When a (11-1) slab of TiWO4 in C2/m, No. 12 is calculated with r²SCAN+rVV10, the E_surf is 1.56 J/m².

We ran r2SCAN meta-GGA on Mg2GaSbN4 in Pmn21, No. 31 and found that its formation energy is -0.56 eV atom⁻¹.

We ran r²SCAN+U on monoclinic wolframite-type copper tungstate and found that its net magnetic moment μ is 0.00 μ_B/atom.

We ran r2SCAN meta-GGA on a (114) slab of TiPdPb in I-4c2, No. 120 (remark: perhaps lowered by a distortion) and found that its E_surf is 1.12 J/m².

When CaPt3O6 in Immm is calculated with Boltzmann equation in r²SCAN, the Wigner coherence term as a fraction of the total lattice thermal conductivity at 300 K (r2SCAN, Boltzmann transport) is 2.93 %, the r2SCAN Boltzmann-transport lattice thermal conductivity anisotropy (highest/lowest direction) at 300 K is 1.28, the worst-direction phonon thermal conductivity kph at 300 K (Boltzmann transport, r2SCAN) is 9.94 W/m·K, the mean relative phonon linewidth at 300 K (BTE, r2SCAN) is 2.08 % and the average lattice thermal conductivity at 300 K from the Boltzmann transport equation with r2SCAN is 11.36 W/m·K.

When ZnInSbTe in Cc is calculated with r²SCAN+rVV10, the shear modulus is 22 GPa and the Young's modulus E is 58 GPa.

We ran r2SCAN meta-GGA on Ca4LaBiTa2O12 in R3, No. 146 and found that its average volume per atom is 14.0 Å³ per atom.

When Sr2MgH4F2 in I4/mmm, No. 139 is calculated with r2SCAN meta-GGA, the calculated band gap Eg is 0.63 eV.

When PtSnS4 in R-3m, No. 166 is calculated with r²SCAN+rVV10, the shear modulus is 27 GPa and the Young's modulus E is 68 GPa.

When CsI2Cl in P63/mmc, No. 194 is calculated with HSE06+D3, the formation energy is -1.07 eV atom⁻¹.

When NiAu3O6 in P3121, No. 152 (temperature: 300, grain: 50) is calculated with r²SCAN+U (remark: without scattering by spins), the lattice thermal conductivity along the most conductive direction at 300 K (BTE, r2SCAN+U) is 15.58 W/m·K, the directionally averaged isotopically pure lattice thermal conductivity κ_lat at 300 K from the Boltzmann transport equation with r²SCAN+U is 15.42 W/m·K, the BTE-calculated LTC along the a axis at 300 K using r2SCAN+U is 15.58 W/m·K, the κ_lat,b (300 K, BTE, r²SCAN+U) is 15.58 W/m·K and the κL along c at 300 K (r2SCAN+U, phonon BTE) is 14.89 W/m·K.

When Ti3P2Se in P63/mmc, No. 194 is calculated with r2SCAN meta-GGA, the shear modulus is 73 GPa and the Young's modulus E is 180 GPa.

When TiGe2O6 in C2/c, No. 15 is calculated with r2SCAN meta-GGA, the average volume per atom is 12.9 Å³ per atom.

When CuPdCl4 in Pbam, No. 55 is calculated with r²SCAN+rVV10, the maximum atomic magnetic moment μ_max is 0.56 μ_B, the magnetization is 0.00 T and the ferromagnetic stabilization energy relative to the lowest competing magnetic order is -8 meV per magnetic atom.

When Ti4ReN2 in I4/mmm (spin-orbit: if heavy) is calculated with Eliashberg theory (on r²SCAN's linear response, with PBEsol's spin-orbit correction), the isotropic Eliashberg Tc is 0.1 K, the anisotropic Eliashberg Tc (r2SCAN, with any spin-orbit correction) is 5.4 K, the electron-phonon mass enhancement parameter λ is 0.34, the r2SCAN logarithmically averaged phonon energy ħω_log, with the spin-orbit coupling correction if any is 31.2 meV, the γ (r2SCAN, with SOC correction if any) is 7.81 mJ/(mol K²) and the r2SCAN London penetration depth λL in the clean limit, including any SOC correction is 58 nm.

When Na3LuAt6 in C2/m, No. 12 (wavelength: 193) is calculated with HSE06 hybrid DFT, the HSE06 refractive index at 193 nm is 2.27 and the birefringence Δn (λ = 193 nm, HSE06 bands) is 0.202.